Computed values

With r²SCAN, we obtain for InPS$_{4}$ (space group I-4) a percent a-axis strain at 1% volumetric strain of 0.48 and a percent change in lattice parameter c per 1% change in volume of 0.05.